First-principles data

When Sc substituting for Pt in 1T-PtS2 in P-3m1 (1 in 9) is calculated with DFT-HSE06 (remark: doubtful: it includes the strain energy of another functional's geometry), the substitution energy E_sub is -2.43 eV. When Ru(Ti) in L12 TiPd3 (1 in 8) is calculated with DFT-PBEsol, the substitution energy E_sub is 3.64 eV. When Rh substituting for Ru in layered perovskite Sr2RuO4 in I4/mmm (1 in 5) is calculated with DFT-HSE06 (remark: doubtful: the cells may be in different spin or electronic states, so their differences needn't come from the stated change), the substitution energy E_sub is -2.91 eV. When Bi(W) (site 5 of 6) in Ta3W12Mo in C2/m (1 in 36) is calculated with MACE-MPA-0 (machine-learned potential), the substitution energy E_sub is 3.15 eV. When Hg(Ag) in AgCrP2S6 in P2/c (1 in 4) is calculated with r2SCAN+rVV10 (remark: not the ground state), the substitution energy E_sub is 0.75 eV. When Cr substituting for V in Sr3HfV2O9 in P-3m1 (1 in 4) is calculated with BEEF-vdW (remark: doubtful: it includes the strain energy of another functional's geometry), the substitution energy E_sub is 1.28 eV. We ran DFT-HSE06 on Nb(Rh) in CsCl-type RhIn in Pm-3m (1 in 16) and found that its substitution energy E_sub is 2.42 eV. When Zn(Mn) in LaYMn4Si4 in P4/mmm (1 in 12) is calculated with MACE-MPA-0 (machine-learned potential), the substitution energy E_sub is 0.53 eV. We ran BEEF-vdW on Cu(Al) in beta-Al2TiO5 (1 in 12) (remark: doubtful: it includes the strain energy of another functional's geometry) and found that its substitution energy E_sub is 7.41 eV. When La substituting for Sr in LiSr3IrO6 in R-3c (1 in 12) is calculated with PET-OMat-S (machine-learned potential), the substitution energy E_sub is -2.13 eV. When W(Sn) (5-fold site) in ZrSnS3Se in P1 (1 in 4) is calculated with rev-vdW-DF2 (remark: doubtful: it includes the strain energy of another functional's geometry), the substitution energy E_sub is -0.67 eV. When S substituting for O (site 3 of 7) in GeSi4O10 in Cm (1 in 20) is calculated with DFT-r2SCAN, the substitution energy E_sub is 3.48 eV. We ran DFT-HSE06 on As substituting for Ge in Zr4NiGe in I422 (1 in 4) (remark: doubtful: it includes the strain energy of another functional's geometry) and found that its substitution energy E_sub is -1.05 eV. We ran DFT-HSE06 on Pt substituting for Ni in PdNiF6 in R-3 (1 in 4) (remark: doubtful: it includes the strain energy of another functional's geometry) and found that its substitution energy E_sub is 3.96 eV. When Sn substituting for Al (site 1 of 4) in GaAl2AsSb2 in P3m1 (1 in 16) is calculated with AM05 (remark: doubtful: it includes the strain energy of another functional's geometry), the substitution energy E_sub is 0.77 eV. We ran DFT-r2SCAN on Na(K) in double perovskite K2LiAlH6 (1 in 8) and found that its substitution energy E_sub is 0.39 eV.